{"formula": "Al16Ru7Zr6", "sg": "#225", "xc": "PBEsol, quasi-harmonic to first order", "mean linear thermal expansion at 300 K by PBEsol [10⁻⁶/K]": 9.1, "mean linear thermal expansion from 300 to 1000 K by PBEsol [10⁻⁶/K]": 9.8, "mean Grüneisen parameter at 300 K by PBEsol": 1.75, "thermal pressure coefficient at 300 K by PBEsol [MPa/K]": 4.18}
{"formula": "N3Ti4", "sg": "#221", "xc": "PBEsol, quasi-harmonic to first order", "mean linear thermal expansion at 300 K by PBEsol [10⁻⁶/K]": 6.8, "mean linear thermal expansion from 300 to 1000 K by PBEsol [10⁻⁶/K]": 8.3, "mean Grüneisen parameter at 300 K by PBEsol": 1.64, "thermal pressure coefficient at 300 K by PBEsol [MPa/K]": 5.12}